Calculated properties

alpha-Al2O3 in R-3c, Ca on Al's site next to Y on Al's site, charge 0, spin 1/2, about C1 symmetry, nucleus: O with 4 Al at 1.85 to 1.99 Å, 2.54 Å from the atom with the most spin
functional: r2SCAN on HSE06 geometries
quadrupole coupling eQVzz/h of ¹⁷O: 1.56 MHz
net spin on the atom (in its Voronoi cell): 0.064 electrons

baddeleyite (ZrO2), yttrium replacing zirconium, charge 0, spin 1/2, about C1 symmetry, nucleus: O with 2 Zr at 2.00 to 2.12 Å and 1 Y at 2.17 Å, 2.89 Å from the atom with the most spin
functional: r2SCAN on HSE06 geometries
remark: a lower, rearranged state exists
quadrupole coupling eQVzz/h of ¹⁷O: -1.12 MHz
net spin on the atom (in its Voronoi cell): 0.047 electrons